DFT results

Pca2₁ Hf0.5Zr0.5O2 with 6.25% Mg on cation sites, compensated by vacancies on 3.12% of O sites, (001) film at +2% biaxial strain, one quasi-random Hf15Zr15Mg2O62 cell, uniform polarization reversal with the polar and spacer layers swapping roles | r2SCAN meta-GGA (remark: not checked against measurements) | ferroelectric switching barrier: 28.4 meV per formula unit | energy difference between the reversed and initial states at fixed dopant positions: 24.3 meV per formula unit | spontaneous polarisation along c, taken as half the switched charge: 37.6 μC/cm2
beta-silicon nitride, Si antisite on the N site paired with H in an interstitial position, on the N site with 3 Si neighbours at a mean 1.74 Å, net spin 1 μB at charge +1 and 0 μB at charge 0 | HSE06 hybrid DFT (remark: one charge is never the lowest (negative U)) | ΔQ (+1/0): 2.56 amu^½ Å | largest atom displacement on changing charge state, +1/0: 0.36 Å
Mn-doped Si3Ge (P-4m2, 6.25% of Ge sites substituted, 7.5×10²⁰ cm⁻³), ordered alloy, periodic array of neutral dopants, at the undoped r2SCAN lattice, no spin-orbit coupling | TASK on r2SCAN geometries (remark: not checked against measurements; its carriers are neither clearly free nor bound) | doping-induced conduction band edge shift (aligned at the host cores): 0.071 eV | unfolded weight at the conduction band edge E_c: 73 % | atom-projected weight of Mn at the conduction band edge E_C: 9.9 % | conduction band edge spin splitting (minority minus majority): -0.116 eV
a-Ga-Zn-O (cation ratio Ga:Zn = 1:2), Ga atom (bonded to 4 O; 3.43 Å from the defect) at an O vacancy (charge 0; the missing O was bonded to 4 Zn; nearest metals Zn at 1.7 Å, Zn at 1.8 Å, Zn at 2.0 Å, Zn at 3.1 Å and Zn at 3.3 Å) | LAK on r2SCAN geometries (remark: such values missed their lab check; a learned potential made the glass) | ⁷¹Ga quadrupolar coupling constant C_Q: -12.8 MHz
PtAl2 (platinum dialuminide) in Fm-3m, free-standing 1.46 nm thick (110) film, 7 atomic layers | r2SCAN meta-GGA (remark: this method missed its lab check on elements' work functions) | work function: 4.59 eV
m-hafnium oxide, Sc incorporated on the Hf sublattice paired with Ti incorporated on the Hf sublattice, charge 0, spin 1/2, about C1 symmetry, nucleus: O with 3 Hf at 2.03 to 2.16 Å, 2.85 Å from the atom with the most spin | HSE06 hybrid DFT (remark: a lower, rearranged state exists) | ¹⁷O A-tensor eigenvalue of smallest magnitude: 0.61 MHz | ¹⁷O HFC principal value A_ii (second largest in magnitude): 0.98 MHz | ¹⁷O principal hyperfine coupling constant (largest in magnitude): -18.3 MHz | core-polarization contribution to the ¹⁷O isotropic hyperfine coupling constant: 5.29 MHz
(11-21) symmetric tilt grain boundary about [1-100] in h.c.p. Ti, pulled along its normal at 0 K with the lateral lattice held, 36-site bicrystal 5.1 Å across at its narrowest with boundaries 13 Å apart, 520 eV cutoff, strain counted from the clean bicrystal's length, tension positive | GGA-PBEsol (remark: a lower structure of the boundary may exist; the cell's two boundaries interact) | normal stress under 18% tensile strain: 16.5 GPa | normal stress under 21% tensile strain: 17.5 GPa | normal stress under 24% tensile strain: 18.4 GPa
HCO on Ir(111) with 1.9 hfac nm⁻² preadsorbed, 1.61 nm² cell, hfac: hexafluoroacetylacetonate | rev-vdW-DF2 | net Bader charge of the adsorbate: -0.19 e | adsorption-induced work function change: -0.12 eV | highest harmonic wavenumber of the adsorbate: 2950 cm-1
amorphous In-Ga-Zn oxide (In:Ga:Zn = 1:2:1), O atom (bonded to 1 In and 2 Ga; 3.09 Å from the defect) at an O vacancy (charge +2; the missing O was bonded to 2 In, 1 Ga and 1 Zn; nearest metals Ga at 2.1 Å, In at 2.3 Å, Zn at 2.6 Å, In at 3.1 Å and Zn at 3.3 Å) | LAK on r2SCAN geometries (remark: such values missed their lab check; a learned potential made the glass) | C_Q (e²qQ/h) of ¹⁷O: 4.18 MHz
SiFN(CH3)2_ad → N(CH3)2_ad + SiF_ad on NiSi(010) (Ni/Si-term., b < a < c) | r2SCAN+rVV10//rev-vdW-DF2 (remark: not checked against measurements) | reaction energy with each species adsorbed separately: 0.21 eV
InP (indium phosphide), O incorporated on the P sublattice paired with a P antisite on the In site, charge +3, atom: P with 1 O at 1.52 Å and 3 P at 2.25 Å, part of the defect | HSE06 ΔSCF on r2SCAN geometries (remark: such values missed their lab check, which had only other elements; one k-point can split like atoms by about 0.3 eV) | P 2p core-level shift (CLS) referenced to the ideal bulk crystal: 4.24 eV
amorphous mixed oxide of indium, gallium and zinc in the atomic proportions 3:1:1, O atom (bonded to 3 In and 1 Zn; 2.84 Å from the defect) at an O vacancy (charge 0; the missing O was bonded to 2 In and 2 Zn; nearest metals Zn at 1.6 Å, Zn at 1.8 Å, In at 1.8 Å, In at 2.5 Å and Zn at 3.7 Å) | r2SCAN meta-GGA (remark: such values missed their lab check; a learned potential made the glass) | C_Q (e²qQ/h) of ¹⁷O: 2.79 MHz | asymmetry parameter η of the electric field gradient tensor: 0.17